{"formula": "ordered In0.25Al0.5Ga0.25As0.75Sb0.25", "sg": "P1, No. 1", "xc": "r2SCAN meta-GGA", "a-axis lattice constant [Å]": 7.235, "b [Å]": 8.340, "cell parameter along the c axis [Å]": 8.348, "calculated density [g cm⁻³]": 4.721, "mean NN distance [Å]": 2.499}